DFT results

compound, symmetry, functional, mean atomic volume [Å³ per atom]
La2Mg2Te5, "Pmc21, no. 26", r²SCAN+rVV10, 34
Cu2Ni2O5, "P-1, no. 2", r²SCAN+U, 10
V2Pd4Au, "C2/m, no. 12", DFT-r2SCAN, 15
SrPrMn2O5F, "P21, no. 4", DFT-r2SCAN, 12